[PBEsol+D3(BJ)] BaLaNO in #29, neutral La vacancy defect, pure-element reservoirs, 32-atom supercell (remark: doubtful: it includes the strain energy of another functional's geometry): formation energy = 8.7 eV
[r2SCAN meta-GGA] Sc4Ir2Rh in R-3m, (0001) surface, 14.6 Å film: mean distance to the nearest neighbour = 2.717 Å, distance between the film's outermost nuclei = 12.78 Å, shortest distance between two atoms = 2.682 Å
[r²SCAN+rVV10] V4Ru4Ni5 in I4/m, (100) surface, 9.2 Å film: calculated band gap = 0.0 eV
[PET-MAD-S 1.6 (machine-learned potential)] Sn2PbCdS4 (tin lead cadmium sulfide) in #123: elastic Debye temperature = 246.2 K
[r2SCAN meta-GGA] Ba-Au-Ag-Ga compound Ba2Au3AgGa4 in #115, neutral Ga on the Au site (5-fold site), supercell size: 30 atoms: mean outward shift of the defect site's first shell of neighbours = -0.038 Å, largest shift of a host atom = 0.135 Å
[MACE-MPA-0+D3(BJ) (machine-learned potential)] Mo4S7Te in #156, neutral Mo vacancy defect (site 3 of 4), pure-element reservoirs, 36-atom supercell (remark: doubtful): formation energy = 5.5 eV
[AM05] TiMo3 in Fm-3m: formation energy = -0.1 eV/atom
[HSE06 hybrid DFT] H2CoO2 in #164 (remark: doubtful: the run may have ended in a false, metastable or unconverged electronic or spin state): largest spin moment on one atom = 2.742 μB
[r2SCAN meta-GGA] B2 TiCo in #221: density of states within about 0.4 eV of the Fermi level = 0.635 states/eV per atom, spin polarisation near the Fermi level = 64.28 %, largest spin moment on one atom = 1.391 μB
[optPBE-vdW] Ni6GeTe2 in I4mm: density of states within about 0.2 eV of the Fermi level = 0.603 states/eV per atom
[r2SCAN meta-GGA] B2 MnPd in #221, Bi substituting for Mn, 1 out of 16: substitution energy = 1.0 eV
[HSE06 hybrid DFT] MgRuFeP2 in I-4m2, Co substituting for Ru, 1 in 5: density of states within about 0.4 eV of the Fermi level = 0.325 states/eV per atom
[r2SCAN meta-GGA] Ta5B2Si in #69, Ge substituting for Si, 1 out of 4: density of states within about 0.4 eV of the Fermi level = 0.305 states/eV per atom
[DFT (PBEsol)] murdochite-type Mg6MnO8, Na substituting for Mg, dopant: Na, 16.7%: net spin moment of the cell = 2 μB, largest spin moment on one atom = 1.872 μB
[HSE06 hybrid DFT] La2FeZnC in P4/mmm: density of states within about 0.4 eV of the Fermi level = 0.440 states/eV per atom, shear modulus (Hill average) = 48.31 GPa, Young's modulus (Hill average) = 123.4 GPa, elastic constant C11 = 190.8 GPa, elastic constant C12 = 26.90 GPa, elastic constant C13 = 29.01 GPa
[HSE06+D3(BJ)] VSb3Se8 in R-3m: magnetic moment = 0.2 μB/atom
[vdW-DF2] HfS3 (hafnium sulfide) in #11, Ru substituting for S (site 2 of 3), dopant: Ru, 8.33%: net spin moment of the cell = 2 μB, largest spin moment on one atom = 1.300 μB
[DFT-LDA] Ti2Pd3Te8Se2 in #156, Nb substituting for Ti (next to 3 Se and 3 Te), 1 out of 6 (remark: doubtful: it includes the strain energy of another functional's geometry): substitution energy = 1.2 eV
[HSE06 hybrid DFT] Ti-Nb-Mo-Ag compound TiNb2Mo4Ag in #12: calculated band gap = 0.0 eV
[GAM] HfCoGe2 (hafnium cobalt germanide) in #129, (101)-oriented surface, thickness t = 10.4 Å: work function = 4.5 eV
[r2SCAN meta-GGA] TaCoSi (tantalum cobalt silicide) in #62, neutral Co on the Si site, supercell size: 24 atoms: mean outward shift of the defect site's first shell of neighbours = -0.033 Å, largest shift of a host atom = 0.106 Å
[r²SCAN+D4] Ba-Ca-Zn compound BaCaZn in #129, Ag substituting for Zn, 1 out of 8: density of states within about 0.4 eV of the Fermi level = 0.899 states/eV per atom
[BEEF-vdW] Hf-Cu compound Hf3Cu in #123, Zn substituting for Cu, 1 out of 8 (remark: doubtful: it includes the strain energy of another functional's geometry): substitution energy = 0.0 eV
[HSE06 hybrid DFT] InGaAl3Sb5 (indium gallium aluminum antimonide) in #8, (010)-oriented surface, thickness t = 6.6 Å: calculated band gap = 0.6 eV
[HSE06 hybrid DFT] Hf-Zr-Mo compound HfZrMo in #107, (100)-oriented surface, thickness t = 6.7 Å: calculated band gap = 0.0 eV
[MEAM (force field)] Co-Ni-Al compound Co4Ni2Al9 in #146: shear modulus (Hill average) = 65.05 GPa, Young's modulus (Hill average) = 165.4 GPa, highest zone-centre vibration of the computed cell = 523.9 cm⁻¹, energy of mixing from Co2Al3 and Ni2Al3 in the P-3m1 structure = 26.10 meV/atom, Poisson's ratio (Hill average) = 0.272, longitudinal speed of sound in a polycrystal = 6.587 km/s
[HSE06 hybrid DFT] La-Y-Ni-Ga compound LaYNi4Ga2 in #187, Co substituting for Ni (next to 3 Ga, 1 La, 3 Ni and 3 Y), 1 out of 16: substitution energy = 1.2 eV
[DFT (PBEsol)] Ru-Co-Cu compound Ru3Co2Cu in #38, (010)-oriented surface, thickness t = 7.9 Å: surface energy = 3.0 J/m2
[HISS] RuFeP2 (ruthenium iron phosphide) in #26, neutral P on the Ru site, supercell size: 32 atoms: net spin moment of the cell = 8.847 μB, largest spin moment on one atom = 1.435 μB
[DFT (PBEsol)] IrZn2Ge, (0001) film, about 8 Å thick (on the ordered crystal's own axes), with Cu for the outermost Zn: density of states within about 0.2 eV of the Fermi level = 0.479 states/eV per atom
[r²SCAN+D3(BJ)] SrV2O6 (strontium vanadium oxide) in #12, (010)-oriented surface, thickness t = 3.6 Å: ionization potential = 7.3 eV
[HISS] La5Si2Sb in #69, neutral La vacancy defect (site 1 of 3), supercell size: 32 atoms (remark: doubtful: the cells may differ in a second way, such as a distortion that only some of them made, so their differences needn't come from the stated change): density of states within about 0.4 eV of the Fermi level = 0.903 states/eV per atom